Mn₃GeN in I4/mcm, #140 by DFT-r2SCAN => formation energy from the elements -0.39 eV atom⁻¹
Ti₆ON₅ in C2/m, #12 by DFT-r2SCAN => formation energy from the elements -2.08 eV atom⁻¹
Pt2In in I41/amd by DFT-r2SCAN => mass per unit volume 16.75 g cm⁻³, formation energy ΔEcp relative to the most competing phases 57 meV atom⁻¹, E_coh per atom 5.05 eV atom⁻¹, DOS at the Fermi level 0.46 per eV per atom
Ga₂SrP₂ in R3̄m, #166 by the Wannier-Mott model (on r²SCAN's masses and permittivity) => excitonic binding energy EB from the Mott–Wannier model 0.0075 eV, Wannier exciton Bohr radius aX 89.4 Å
Na₂Se₂O₇ in P1̄, #2 by DFT-r2SCAN => electron density-of-states effective mass 0.64 m0, m*_DOS,h 7.83 m0, minimum energy separation to the next conduction band for states near the CBM 1.02 eV, minimum directional electron effective mass 0.59 m0, heaviest principal electron mass 0.71 m0, splitting between the spin-up and spin-down conduction band minima 0.00 eV
Hf₂Se₃ in Cc, #9 by r²SCAN+rVV10 => mean atomic volume 22.2 Å³ per atom
AlFe₃Si₂ in P4/mmm, #123 by DFT-r2SCAN => mean atomic volume 10.5 Å³ per atom
monocalcium aluminate in P2₁/c, #14 by Boltzmann equation in r²SCAN => relative coherence contribution to the lattice thermal conductivity at 300 K (BTE, r2SCAN) 31.19 %, average relative linewidth ⟨Γ/ω⟩ at 300 K from the r2SCAN phonon Boltzmann equation 2.11 %
Co7Pt3 in C2/m by r²SCAN, from the optical spectrum => free-carrier plasma energy 5.71 eV
Fe₅B₃ in I4/mcm, #140 by DFT-PBEsol => average current spin polarisation with electron–phonon scattering alone 22 %, largest phonon-limited transport spin polarisation along any direction 22 %, magnitude of the average transport spin polarization (electron–phonon scattering only) 22 %, intrinsic (phonon-limited) resistivity along the easy transport direction at 300 K 43.81 μΩ·cm
AlHoGe (001) surface in Cmcm, #63 by r²SCAN+rVV10 => electron work function 4.11 eV
SrK₆Cl₈ in Fm3̄m, #225, temperature: 300 by Boltzmann equation in PET-MAD, on a structure that the potential relaxed and DFT didn't => phonon ⟨Γ/ω⟩ at 300 K (MLIP, BTE) 4.00 %